crystal & functional & minimum adatom–As distance at the TS of the lowest-barrier hop [angstrom] & vertical distance above the clean surface's outermost atom at the saddle of the minimum-barrier hop [angstrom] & Bader charge at the saddle point of the lowest-barrier hop [e] & magnitude of the Hirshfeld atomic spin population N↑ − N↓ of the adatom at the easiest hop's saddle point [μB] \\
\hline
Pd adatom on bare InAs(110) & r2SCAN+rVV10 & 2.52 & -0.38 & -0.24 & 0.00 \\